DFT results

At the rev-vdW-DF2 level, the reaction Ru(cyclo[CCHCHCHCHCH])(chd)* → Ru(chd)* + cyclo[CCHCHCHCHCH]* on Al/Ru-terminated RuAl(110) (chd: 1,3-cyclohexadiene) shows a Ru-C distance in the transition state (breaking bond) of 3.21 Å, a magnitude of the transition state's imaginary frequency (rigid slab) of 68 cm-1, a net Bader charge on the adsorbate in the transition state of -1.32 e and a zero-point correction to the forward barrier of -0.03 eV.
At the rev-vdW-DF2 level, the reaction Ru(C2H5)Cp(CO)2* + O* → Ru(C2H5)Cp(CO)* + CO2* on Ru(10-15) precovered with 5.9 O per nm² (lateral cell area: 1.69 nm²) (remark: the barrier may be far too high, as the path may not begin at the reactant's lowest pose; the layer rearranges into a higher form than its reference, and a lower one may exist; the search may have missed a lower arrangement of the layer; the barrier may be too low, as DFT didn't follow the whole path; DFT didn't follow the whole path) shows a Ru-C distance in the transition state (breaking bond) of 2.03 Å, a C-O distance in the transition state (forming bond) of 1.71 Å, a magnitude of the transition state's imaginary frequency (rigid slab) of 350 cm-1, a net Bader charge on the adsorbate in the transition state of -1.32 e and a zero-point correction to the forward barrier of -0.02 eV.